Simulation summary

glassy InGaZnO4, In atom (neighbours O at 2.07, 2.08, 2.15, 2.17 and 2.18 Å; nearest metal In at 3.19 Å; 4.97 Å from the defect) at an O vacancy (charge +1; the missing O was bonded to 2 In, 1 Ga and 1 Zn; nearest metals In at 2.1 Å, In at 2.2 Å, Ga at 2.4 Å, Zn at 2.5 Å and In at 3.2 Å) by LAK on r2SCAN geometries (remark: a learned potential made the glass; this form is never the stable one in HSE06) => local s spin magnetization inside the PAW sphere 0.001 electrons, spin-up minus spin-down p occupancy of the atom's PAW sphere 0.000 electrons, on-site d spin population (PAW sphere) 0.000 electrons